{"compound": "free-standing (001) slab of polar orthorhombic (Pca21) HfO₂ with 6 cation layers", "system": "polar axis c, with 3 H2O taken up on each face and 1 × (H⁺ taken off on the positive face and H⁺ added on the negative face) per 26 Å² cell", "method": "LDA on r2SCAN+rVV10 geometries", "remark": "not checked against measurements", "specific surface energy (mean of both faces, relative to the crystal and free H2O at 0 K) [J m-2]": -1.14, "formation energy relative to monoclinic P21/c bulk and gas-phase H₂O at 0 K [meV per cation]": -262.4, "parent-crystal ΔE vs. bulk monoclinic (P21/c) [meV per cation]": 48.6}
{"compound": "free-standing (011) slab of polar orthorhombic (Pca21) Hf₀.₅Zr₀.₅O₂ with 8 cation layers", "system": "polar axis c, Hf and Zr in alternate planes, with 1 × (F⁻ added on the positive face and H⁺ added on the negative face) per 37 Å² cell", "method": "r2SCAN on r2SCAN+rVV10 geometries", "remark": "not checked against measurements", "specific surface energy (mean of both faces, relative to the crystal and free HF at 0 K) [J m-2]": 1.04, "formation energy relative to monoclinic P21/c bulk and gas-phase HF at 0 K [meV per cation]": 359.7, "parent-crystal ΔE vs. bulk monoclinic (P21/c) [meV per cation]": 54.6}
{"compound": "free-standing (111) slab of monoclinic (P21/c) ZrO₂ with 2 cation layers", "system": "with 4 × (O replaced by 2 F) on each face per 49 Å² cell", "method": "HSE06 on r2SCAN+rVV10 geometries", "remark": "not checked against measurements", "specific surface energy (mean of both faces, relative to the crystal and free HF and H2O at 0 K) [J m-2]": -0.74, "formation energy relative to bulk monoclinic P21/c and gas-phase HF and H₂O at 0 K [meV per cation]": -573.2, "reaction energy relative to the bare film per O replaced by 2 F, consuming HF and releasing H₂O (negative if favorable) [eV]": -1.515, "magnitude of the vacuum-level offset between the two faces [eV]": 0.00, "shift in bulk-based ionization potential from the bare-slab value (averaged over both surfaces) [eV]": 2.99}
{"compound": "a free-standing (110) film of 4 cation layers cut from rutile (P42/mnm) TiO2", "system": "2×1 cell, with 4 HF taken up on each face per 38 Å² cell", "method": "one-shot HSE06 on r2SCAN+rVV10 orbitals and geometries", "remark": "not checked against measurements", "specific surface energy (mean of both faces, relative to the crystal and free HF at 0 K) [J m-2]": -0.88, "adsorption energy per HF relative to the bare film (negative if favorable) [eV]": -0.800}